{"compound": "CrNb3(PO4)6", "space_group": "R3", "method": "r²SCAN+U", "mean phonon frequency (Cr) [cm-1]": 317, "mean phonon frequency (Nb) [cm-1]": 272, "mean phonon frequency (P) [cm-1]": 647, "mean phonon frequency (O) [cm-1]": 511}
{"compound": "ScNiP", "space_group": "Pnma", "method": "r²SCAN+SOC", "remark": "The undoped crystal's own electrons and holes change the coefficient by 10 μV/K or more up to 10²⁰ per cm³ at 300 K, up to 10²⁰ at 600 K and up to 10²¹ at 900 K, and the second set's often at heavier doping and lower temperature too. Those values, of which some even have their sign reversed, hang on the overlap, and on giving electrons and holes the same relaxation time. r2SCAN can close a real gap. HSE06 gives these bands no gap", "undoped Seebeck coefficient (c, 300 K) [μV/K]": -99, "undoped Seebeck coefficient (c, 600 K) [μV/K]": -92, "undoped Seebeck coefficient (c, 900 K) [μV/K]": -96}
{"compound": "In1 Sr3 Zn1", "space_group": "Cmcm", "method": "r²SCAN", "phonon energy below which half of the resistivity at 77 K lies [meV]": 6.7}
{"compound": "La2HfSe5", "space_group": "Pnma", "method": "r²SCAN", "mean phonon frequency (La) [cm-1]": 104, "mean phonon frequency (Hf) [cm-1]": 110, "mean phonon frequency (Se) [cm-1]": 142}
{"compound": "Cd2Zn2TeSe3", "space_group": "C2", "method": "r²SCAN and r²SCAN+rVV10", "remark": "signs depend on the cell's orientation", "electrons' part of the Pockels coefficient (r32) [pm/V]": 2.48, "electrons' part of the Pockels coefficient (r43) [pm/V]": 2.50, "electrons' part of the Pockels coefficient (r61) [pm/V]": -2.11, "electrons' part of the Pockels coefficient (r12) [pm/V]": -2.15, "electrons' part of the Pockels coefficient (r41) [pm/V]": 1.75, "electrons' part of the Pockels coefficient (r52) [pm/V]": 1.78}
{"compound": "Al5 W1", "space_group": "P6_322", "system": "free carriers (electrons)", "method": "r²SCAN+SOC", "remark": "The undoped crystal's own electrons and holes change the coefficient by 10 μV/K or more up to 10²¹ per cm³ at 300 K, up to 10²¹ at 600 K and up to 10²¹ at 900 K, and the second set's often at heavier doping and lower temperature too. Those values hang on the overlap, and on giving electrons and holes the same relaxation time. HSE06 gives these bands no gap", "Seebeck coefficient at 300 K (doping 1e+18 per cm³) [μV/K]": -1, "Seebeck coefficient at 300 K (doping 1e+19 per cm³) [μV/K]": -1, "Seebeck coefficient at 300 K (doping 1e+20 per cm³) [μV/K]": -1, "Seebeck coefficient at 300 K (doping 1e+21 per cm³) [μV/K]": -1}
{"compound": "B1 Ba1 La1 S4", "space_group": "P2_1/m", "method": "r²SCAN", "highest phonon frequency [cm-1]": 652, "highest longitudinal phonon frequency at gamma [cm-1]": 651, "mean phonon frequency [cm-1]": 239, "Debye temperature of the mean phonon frequency [K]": 458, "widest phonon gap [cm-1]": 158, "zero point energy [meV/atom]": 44.4}
{"compound": "S4 Ta1", "space_group": "C2/c", "system": "free carriers (electrons)", "method": "r²SCAN+SOC", "remark": "The undoped crystal's own electrons and holes change the coefficient by 10 μV/K or more up to 10¹⁸ per cm³ at 600 K and up to 10¹⁹ at 900 K, and the second set's often at heavier doping and lower temperature too. Those values hang on the gap, and on giving electrons and holes the same relaxation time. r2SCAN usually makes a gap too narrow. HSE06 gives these bands a gap of 1.29 eV", "Seebeck coefficient at 300 K (doping 1e+18 per cm³) [μV/K]": -519, "Seebeck coefficient at 300 K (doping 1e+19 per cm³) [μV/K]": -324, "Seebeck coefficient at 300 K (doping 1e+20 per cm³) [μV/K]": -149, "Seebeck coefficient at 300 K (doping 1e+21 per cm³) [μV/K]": -53}
{"compound": "CaSnSe3", "space_group": "R-3", "method": "r²SCAN+rVV10", "rms displacement along one axis at 0 K (Ca) [Å]": 0.055, "rms displacement along one axis at 0 K (Sn) [Å]": 0.040, "rms displacement along one axis at 0 K (Se) [Å]": 0.046}
{"compound": "NiPt2Se6", "space_group": "C2/m", "method": "r²SCAN+SOC", "remark": "The undoped crystal's own electrons and holes change the coefficient by 10 μV/K or more up to 10²⁰ per cm³ at 300 K, up to 10²⁰ at 600 K and up to 10²¹ at 900 K, and the second set's often at heavier doping and lower temperature too. Those values, of which some even have their sign reversed, hang on the overlap, and on giving electrons and holes the same relaxation time. r2SCAN can close a real gap. HSE06 gives these bands a gap of 0.11 eV", "undoped Seebeck coefficient (300 K) [μV/K]": -63, "undoped Seebeck coefficient (600 K) [μV/K]": -72, "undoped Seebeck coefficient (900 K) [μV/K]": -59}
{"compound": "Al1 Fe1 O5 Ti1", "space_group": "Cmc2_1", "system": "for T = 300 K", "method": "r²SCAN+U", "lattice thermal conductivity [W/(m K)]": 10, "isotopically pure lattice thermal conductivity [W/(m K)]": 10, "lattice thermal conductivity in 100 nm grains [W/(m K)]": 5.7, "lattice thermal diffusivity [mm²/s]": 3.8, "isochoric heat capacity [MJ/(m³ K)]": 2.75, "heat capacity weighted anharmonic linewidth percent of frequency": 2.6}
{"compound": "MnAsO4·H2O", "space_group": "C2/c", "system": "for T = 300 K", "method": "r²SCAN+U", "cubic forces at classical thermal displacements percent of harmonic": 17, "four phonon percent of heat carrying phonons scattering": 15, "tunnelling percent of conductivity": 7}
{"compound": "CaMg5Sb4", "space_group": "P-3m1", "system": "at 300 K", "method": "r²SCAN+rVV10", "frequency below which heat is carried (50%) [cm-1]": 49, "frequency below which heat is carried (90%) [cm-1]": 106}
{"compound": "ordered In0.5Al0.5F3", "space_group": "R-3", "system": "for T = 600 K", "method": "r²SCAN", "frequency below which heat is carried in 100 nm grains (50%) [cm-1]": 66, "frequency below which heat is carried in 100 nm grains (90%) [cm-1]": 334}
{"compound": "Ce1 S1 Se2", "space_group": "P2_1/m", "method": "r²SCAN+rVV10", "energy above hull [meV/atom]": 12, "cohesive energy [eV/atom]": 4.71, "density [g/cm³]": 5.24}
{"compound": "SrGeF", "space_group": "R-3m", "system": "at 300 K", "method": "r²SCAN", "lattice thermal conductivity within one 100 nm grain (a) [W/(m K)]": 4.8, "lattice thermal conductivity within one 100 nm grain (b) [W/(m K)]": 4.8, "lattice thermal conductivity within one 100 nm grain (c) [W/(m K)]": 4.4}
{"compound": "Cd1 Cs3 H5", "space_group": "I4/mcm", "system": "p-type carriers", "method": "HSE06+SOC", "Seebeck coefficient at 600 K (doping 1e+18 per cm³) [μV/K]": 563, "Seebeck coefficient at 600 K (doping 1e+19 per cm³) [μV/K]": 366, "Seebeck coefficient at 600 K (doping 1e+20 per cm³) [μV/K]": 182, "Seebeck coefficient at 600 K (doping 1e+21 per cm³) [μV/K]": 58}
{"compound": "N-Nb2O5", "space_group": "C2/m", "method": "r²SCAN", "remark": "has imaginary modes", "electronic permittivity": 4.88, "refractive index": 2.21, "birefringence": 0.128, "reflectance below the gap": 0.142, "electronic polarisability [Å³ per formula unit]": 13.3, "highest polar longitudinal frequency [cm-1]": 1017, "expt.": "Nb2O5 (B, C2/c): refractive index = 2.64 (at 632.8 nm)"}
{"compound": "Ca2InN", "space_group": "Cmcm", "system": "electrons", "method": "HSE06+SOC", "Seebeck coefficient at 900 K (doping 1e+18 per cm³) [μV/K]": 17, "Seebeck coefficient at 900 K (doping 1e+19 per cm³) [μV/K]": 17, "Seebeck coefficient at 900 K (doping 1e+20 per cm³) [μV/K]": 16, "Seebeck coefficient at 900 K (doping 1e+21 per cm³) [μV/K]": -1}
{"compound": "alpha-SnO", "space_group": "P4/nmm", "system": "free carriers (electrons)", "method": "r²SCAN+SOC", "remark": "The undoped crystal's own electrons and holes change the coefficient by 10 μV/K or more up to 10¹⁹ per cm³ at 300 K, up to 10¹⁹ at 600 K and up to 10²⁰ at 900 K, and the second set's often at heavier doping and lower temperature too. Those values hang on the gap, and on giving electrons and holes the same relaxation time. r2SCAN usually makes a gap too narrow. HSE06 gives these bands a gap of 0.27 eV", "Seebeck coefficient at 900 K (doping 1e+18 per cm³) [μV/K]": -82, "Seebeck coefficient at 900 K (doping 1e+19 per cm³) [μV/K]": -89, "Seebeck coefficient at 900 K (doping 1e+20 per cm³) [μV/K]": -119}
{"compound": "In1 Se3 Y1 Zn1", "space_group": "Cmcm", "method": "r²SCAN+rVV10", "remark": "without LO-TO splitting", "top optical phonon [cm-1]": 234}
{"compound": "L12 TiPt3", "space_group": "Pm-3m", "method": "PBEsol+SOC", "phonon-limited resistivity at 300 K [μΩ cm]": 20.0}
{"compound": "O5 Pb1 Ti2", "space_group": "Pmmn", "system": "p-type carriers", "method": "HSE06+SOC", "Seebeck coefficient at 600 K (doping 1e+18 per cm³) [μV/K]": 705, "Seebeck coefficient at 600 K (doping 1e+19 per cm³) [μV/K]": 506, "Seebeck coefficient at 600 K (doping 1e+20 per cm³) [μV/K]": 310, "Seebeck coefficient at 600 K (doping 1e+21 per cm³) [μV/K]": 131}
{"compound": "Co2AlO4", "space_group": "Imma", "system": "at 300 K", "method": "r²SCAN+U", "lattice thermal conductivity within one 100 nm grain (a) [W/(m K)]": 20, "lattice thermal conductivity within one 100 nm grain (b) [W/(m K)]": 20, "lattice thermal conductivity within one 100 nm grain (c) [W/(m K)]": 18}